compound	system	theory	shortest nonbonded distance from adsorbate H to surface Mo [Å]	largest change in C-H bond length on adsorption [Å]
CH4 precursor or reactant on an unpassivated α-MoO3(010) surface	molecular adsorbate, areal density 0.77 nm⁻²	r²SCAN+rVV10	3.56	0.002